{"compound": "the gas-phase dissociative electron attachment e⁻ + In(dmp) → In⁻ + dmp", "system": "dmp: 3-dimethylaminopropyl", "method": "PBE0-D3(BJ)//ωB97X-D3(BJ)", "remark": "not checked against measurements; an atom's spin-orbit lowering may be too small", "thermochemical threshold Eth(0 K) [eV]": 2.00}
{"compound": "O interstitial defect in amorphous InGaZnO4, cooling rate = 3 K/ps", "system": "at a site where it rests at charge 0 as a peroxide ion, with O bonded to In at 2.19 Å, In at 2.22 Å, Zn at 2.26 Å, and O bonded to Ga at 2.10 Å, Zn at 2.11 Å", "method": "DD-PBE0", "remark": "a learned potential made the glass; not checked against measurements, and a related check on crystals missed; a single hole may be bound too weakly; one site in one model", "effective Hubbard correlation energy U of the defect [eV]": -0.60}